Computed values

Formula; Space group; Method; Remark; Directional harmonic mean hole mass ⟨1/m_h*⟩⁻¹ [m_0]
triclinic C₁₄H₄Cl₆N₄; P1̄; LDA; doubtful; 3.545